DFT results

| Crystal | Space group | System | experimental value | Functional | Remark | Result |
|---|---|---|---|---|---|---|
| (1 0 0) KLi2F3 surface | I4/mmm | 7.5 Å film | - | HSE06 | - | electron affinity (EA) 0.8 eV |
| Ga3AlAs4 | R3m | - | Ga0.75Al0.25As (alloy, F-43m): band gap = 1.81 eV (film, 300 K, direct, reflectivity) | HSE06 | - | calculated largest spacing between adjacent energy levels near the Fermi level 1.545 eV; calculated gap between the highest occupied and lowest unoccupied levels 1.545 eV |
| BaMnIn3 | Pm-3m | - | - | HSE06 | doubtful | longitudinal sound speed in the polycrystalline material 2.239 km s⁻¹; shear sound speed (polycrystalline) 1.644 km s⁻¹; Debye characteristic temperature from elastic data 171.9 K |
| ZrNiBi | Cmcm | - | - | BEEF-vdW | - | DOS within ~0.2 eV of EF 0.615 states/eV per atom |